First-principles data

r2SCAN run on Ir1 Mg1 Sb1 (F-43m, #216) finished: shear elastic modulus = 40 GPa, E = 107 GPa
r2SCAN run on In1 Na3 P2 (P21/c, #14) finished: shear elastic modulus = 22 GPa, E = 55 GPa